Q: What does DFT-r2SCAN give for BaMo3S3 (barium molybdenum sulfide) (P63/m)?
A: The bulk modulus is 67 GPa.

Q: What does DFT-r2SCAN give for intermetallic Li3Ag2Zn4 (P-3m1)?
A: The bulk modulus is 66 GPa.

Q: What does DFT-r2SCAN give for intermetallic DyPtIn (P-62m)?
A: The bulk modulus is 112 GPa.

Q: What does DFT-r2SCAN give for MgBeSi (magnesium beryllium silicide) (P63/mmc)?
A: The bulk modulus is 74 GPa.

Q: What does DFT-r2SCAN give for intermetallic SrAuAl4 (Cmcm)?
A: The bulk modulus is 72 GPa.

Task: estimate the r2SCAN+rVV10 result for BaPdP2O7 (Pnma).
Answer: bulk modulus 76 GPa

Task: estimate the DFT-r2SCAN result for Li2CuH3 (lithium copper hydride) (Immm).
Answer: bulk modulus 46 GPa

Q: What does DFT-r2SCAN give for CoAl5Te3O18 (P321)?
A: The bulk modulus is 226 GPa.

Q: What does DFT-r2SCAN give for CaNaRbI3Br (Pnma)?
A: The bulk modulus is 13 GPa.

Task: estimate the DFT-r2SCAN result for Mg2AgB2 (magnesium silver boride) (R-3m).
Answer: bulk modulus 99 GPa

Task: estimate the DFT-r2SCAN result for K2MgP (potassium magnesium phosphide) (P4/nmm).
Answer: bulk modulus 9 GPa

Q: What does DFT-r2SCAN give for inverse Heusler NiFe2Si?
A: The bulk modulus is 211 GPa.